formula; space group; system; method; remark; result
YNi2Zn3; P6/mmm, #191; (10-10)-oriented surface, non-spin-polarized; r²SCAN; -; E_vac − E_F 4.0 eV
Cu2SiS3; Imm2; interstitial H; r2SCAN, against HSE06's band edges; -; "defect donor level below the conduction band edge 0.65 eV; acceptor ionization energy 0.50 eV; deepest defect level measured from the nearest band edge 0.50 eV; defect formation energy of interstitial hydrogen in the +1 charge state for E_F at the top of the valence band 1.26 eV"
Al3AsP2; Cmc21, #36; -; HSE06; -; "calculated E_g^dir 2.85 eV; calculated E_g^SOC 2.51 eV"
AcInGe; Cmcm, #63; -; r²SCAN; -; formation energy -0.6 eV per atom
Fe4B; P-421c, #114; (100)-oriented surface; r²SCAN; -; specific surface energy 2.3 J/m2
CuMg2GaTe4; I-42m; -; r2SCAN+rVV10; -; atomic volume 30 Å^3/atom
Bi2MgO6; P321; -; r²SCAN; -; bulk modulus B_0 122 GPa
Sn4Se3S; R-3m, #166; -; r2SCAN+rVV10; -; bulk modulus B_0 28 GPa
CuCrO4; P21/c, #14; -; r2SCAN+rVV10; the magnetic order is undecided; net magnetic moment μ 0.2 μ_B/atom
FeCr3N2; P4/nmm; -; r²SCAN; -; formation energy -0.5 eV per atom
CaPr5C2Br9; Cm, #8; -; r²SCAN; -; atomic volume 33 Å^3/atom
Zr2Ga; P63/mmc, #194; (10-12)-oriented surface; r²SCAN; -; specific surface energy 1.8 J/m2
Hg3As4O12I2; P-1, #2; -; r2SCAN+rVV10; -; formation energy -1.1 eV per atom
LiBaAl3N4; Cm, #8; -; G0W0 with the Bethe-Salpeter equation (from r2SCAN); -; "calculated G0W0+BSE optical gap 3.19 eV; lowest zero-momentum exciton energy E_X (G0W0/BSE) 3.26 eV; calculated electron–hole binding energy counted in the optical gap E_opt 0.42 eV"
LuAP (LuAlO3); -; O vacancy (V_O); the study of a defect in DD-RSH-CAM (with r2SCAN's lattice and size correction); -; "DD-RSH-CAM donor ionisation energy E_CBM − E_D of the anion vacancy 3.98 eV; defect acceptor ionization energy E_A − E_V from DD-RSH-CAM 8.07 eV; min(E_T − E_V, E_C − E_T) for the deepest defect level in DD-RSH-CAM 4.39 eV"
Ac3Th5O14; R-3m, #166; -; r²SCAN; -; formation energy -3.9 eV per atom